First-principles data

Calculations on a slab model of the orthorhombic Pca21 HfO$_2$ (111) surface (free-standing, 5 cation layers) (c as the polar axis, uptake of 2 H$_2$O per surface plus transfer of 1 H⁺ from the positive to the negative surface, cell area 45 Å²) with r2SCAN+rVV10 (remark: not checked against measurements; sensitive to the arrangement of H) yield a vacuum-level shift on going from the negatively to the positively polarised face of -0.33 eV and an IP − IP_bare (each from the bulk valence band edge and averaged over both faces) of -1.06 eV.

Calculations on a slab model of the orthorhombic Pca21 Hf$_{0.5}$Zr$_{0.5}$O$_2$ (001) surface (free-standing, 6 cation layers) (polar axis ∥ c, alternating Hf/Zr planes, 1 H$_2$O added per face per 26 Å², +/− faces from as-cut P) with HSE06 on r2SCAN+rVV10 geometries (remark: not checked against measurements; the film left that phase as it relaxed, and what it became depends on the search; sensitive to the arrangement of H) yield a vacuum-level shift on going from the negatively to the positively polarised face of 0.55 eV.

With LDA on r2SCAN+rVV10 geometries, we obtain for a slab model of the orthorhombic Pca21 ZrO$_2$ (011) surface (free-standing, 4 cation layers) (c as the polar axis, uptake of 3 H$_2$O per surface plus transfer of 1 H⁺ from the positive to the negative surface, cell area 38 Å²) (remark: not checked against measurements; some molecules are loosely bound and turn easily; sensitive to the arrangement of H) a vacuum-level shift on going from the negatively to the positively polarised face of -0.06 eV.

Calculations on an isolated AlN(0001) slab of 3 cation planes built from the P6_3mc wurtzite phase (2×2 lateral cell of 33 Å², positive face decorated with OH⁻ and negative face with H⁺, 3 per face per cell) with r2SCAN on r2SCAN+rVV10 geometries (remark: not checked against measurements; sensitive to the arrangement of H) yield a vacuum-level shift on going from the negatively to the positively polarised face of 0.85 eV.